Calculated properties

| Compound | Space group | System | Functional | Remark | Result |
|---|---|---|---|---|---|
| monoclinic InAlAg₂O₄ | C2/m, No. 12 | - | hybrid DFT (HSE06) | doubtful: it includes the strain energy of another functional's geometry | energy of mixing from AgAlO2 and AgInO2 in the R-3m structure 58.71 meV/atom |
| hexagonal InPdO₂ | P6₃/mmc, No. 194 | - | SevenNet-l3i5 (machine-learned potential) | - | shear modulus (Hill average) 38.99 GPa; Young's modulus (Hill average) 106.2 GPa; elastic constant C11 165.2 GPa; elastic constant C12 80.88 GPa; elastic constant C13 98.71 GPa; elastic constant C33 320.4 GPa |
| monoclinic Hg₂Cd₂Mg₂TeS₅ | C2, No. 5 | +3% [010] uniaxial strain | HISS | - | calculated smallest direct gap 1.955 eV; energy relative to the unstrained cell 2.134 meV/atom; uniaxial stress, positive in tension 0.926 GPa |
| hexagonal PdPtLa₂P₂ | P-6m2, No. 187 | - | SevenNet-l3i5 (machine-learned potential) | - | energy of formation -1.37 eV per atom |
| rhombohedral Ba₄N₂HCl | R-3m, No. 166 | - | DFT-PBEsol | - | elastic constant C13 24.91 GPa; elastic constant C33 66.02 GPa; elastic constant C44 21.06 GPa; Poisson's ratio (Hill average) 0.285; longitudinal speed of sound in a polycrystal 3.620 km/s; transverse speed of sound in a polycrystal 1.985 km/s |
| monoclinic Zn₂SnCs₂Te₄ | C2/m, No. 12 | - | SCAN+rVV10 | - | hole mass (harmonic mean over directions) 0.776 m_e |
| Zr4Al | I4/m | - | hybrid DFT (HSE06) | - | lowest optical phonon at the zone centre (negative if imaginary) 74.09 cm⁻¹ |
| Ca4La4IrRu | I4/mmm | +1% biaxial strain in the (001) plane, other dimensions held | DFT (r2SCAN) | without LO-TO splitting | top optical phonon 206 cm⁻¹ |
| orthorhombic Al₂NP | Pmn2₁, No. 31 | - | PET-MAD-S 1.6 (machine-learned potential) | - | volume 14.6 Å³ per atom |
| LaIr3Ni2 | P6/mmm | - | r2SCAN+rVV10 | - | energy of formation -0.45 eV per atom |
| orthorhombic Mo₃TaNb₂ | Cmm2, No. 35 | - | DFT (r2SCAN) | - | volume 16.7 Å³ per atom |
| tetragonal ZnCdMg₂S₄ | P-42m, No. 111 | - | SevenNet-0 (machine-learned potential) | - | volume 23.1 Å³ per atom |
| tetragonal AgNaC₂ | P4/mmm, No. 123 | - | DD-r2SCANH | - | calculated band gap 2.97 eV |
| cubic CrNb₃C₄ | Pm-3m, No. 221 | ε_biax = +2% in the (001) plane | DFT (r2SCAN) | - | volume 11.2 Å³ per atom |
| trigonal In₃Ir₂ | P-3m1, No. 164 | - | DFT (LDA) | - | density of states within about 0.2 eV of the Fermi level 0.581 states/eV per atom |
| rhombohedral Bi₂ZnK₂Cs₂ | R-3m, No. 166 | - | SevenNet-0 (machine-learned potential) | - | elastic constant C44 1.02 GPa; Poisson's ratio (Hill average) 0.332; longitudinal speed of sound in a polycrystal 1.630 km/s; transverse speed of sound in a polycrystal 0.817 km/s; elastic Debye temperature 72.49 K |
| chalcopyrite ZnGeSb₂ | I-42d, No. 122 | - | rev-vdW-DF2 | - | calculated band gap 0.00 eV |
| cubic NiScAs | F-43m, No. 216 | - | DFT-PBEsol | - | energy of formation -1.02 eV per atom |
| orthorhombic Cd₃BeSe₂Te₂ | Cmm2, No. 35 | - | DFT-PBEsol | - | bulk modulus 51 GPa |
| trigonal HfSn₂S₂Se₄ | P3m1, No. 156 | - | HISS | - | calculated band gap 1.45 eV |
| trigonal CaSWO₆ | P3, No. 143 | - | DFT-PBEsol | - | lowest optical phonon at the zone centre (negative if imaginary) 118.1 cm⁻¹; mean electronic relative permittivity 3.731; long-wavelength refractive index (mean over directions) 1.932; birefringence (extraordinary less ordinary index) -0.303 |
| In2Ga2PSbAsN | Pm | - | DFT (LDA) | - | volume 22.0 Å³ per atom |
| MgTiF6 | Fm-3m | - | r2SCAN+D3(BJ) | - | lowest optical phonon at the zone centre (negative if imaginary) -43.30 cm⁻¹; mean electronic relative permittivity 2.141; long-wavelength refractive index (mean over directions) 1.463; birefringence (extraordinary less ordinary index) 0.000 |
| hexagonal V₄B₂SnGe | P-6m2, No. 187 | - | HSEsol | - | volume 12.5 Å³ per atom |